Ir2Sc (No. 194) by r²SCAN => mass per unit volume 14.39 g/cm^3, ΔE vs. competing phases -35 meV per atom, E_coh 6.94 eV/atom, DOS(E_F) 0.34 per eV per atom